| formula | theory | remark | result |
|---|---|---|---|
| low-density a-InGaZnO$_4$ (4.75 g/cm³) with interstitial H | DD-PBE0 | a learned potential made the glass; not checked against measurements | σ(E$_m$,min) over sites, proton hop to another O, q = +1 0.28 eV |
| interstitial H in non-crystalline Ga-Zn oxide of metal ratio Ga:Zn = 2:1 | HISS | a learned potential made the glass; not checked against measurements | σ(E$_m$,min) over sites, proton hop to another O, q = +1 0.41 eV; std. dev. over sites of the lowest single-hop barrier, H from metal to hydroxyl, charge -1 0.49 eV |